Crystal & Symmetry & Case & Theory & Median free path ℓ of the phonons that carry heat [nm] & Median v_g (heat carriers) [km/s] & τ_median of heat-conducting phonons [ps] \\
\hline
CrAlGa2S6 & #15 & at 300 K & DFT (r2SCAN) & 130 & 3.7 & 33 \\
VOBr (vanadium(III) oxybromide) & #59 & at 300 K & r2SCAN+U+rVV10 & 21 & 2.8 & 7.9 \\
CaSe2 & #140 & at 600 K & DFT (r2SCAN) & 7.4 & 2.5 & 2.7 \\
ZnP3 & #59 & at 300 K & DFT (r2SCAN) & 91 & 3.4 & 26 \\
SnZnCa2O5 & #36 & at 300 K & DFT (r2SCAN) & 11 & 2.7 & 3.7 \\
FeBa3S5 & #62 & at 300 K & r2SCAN+rVV10 & 8.7 & 2.0 & 3.8 \\
MnBiSbO6 & #163 & at 600 K & r2SCAN+U & 7.0 & 2.3 & 3.8 \\
ZrSe2S & #11 & at 300 K & r2SCAN+rVV10 & 61 & 2.3 & 22 \\
YLa3O6 & #148 & at 300 K & DFT (r2SCAN) & 93 & 2.6 & 28 \\
MoWTe3Se & #156 & at 300 K & r2SCAN+rVV10 & 120 & 2.2 & 47 \\
CuMnSbS4 & Imma & at 600 K & DFT (r2SCAN) & 37 & 2.7 & 10 \\
WSb2O6 & P21 & at 300 K & DFT (r2SCAN) & 13 & 2.0 & 7.0 \\
MgCu2SiSe2S2 & #5 & at 600 K & DFT (r2SCAN) & 54 & 2.6 & 20 \\
Mn2BaP2 & #139 & at 300 K & DFT (r2SCAN) & 23 & 2.2 & 12 \\
TbCrO3 (terbium chromite) & #62 & at 600 K & r2SCAN+U & 40 & 3.1 & 11 \\
beta-bismuth oxide & - & at 300 K & DFT (r2SCAN) & 9.1 & 1.6 & 7.1 \\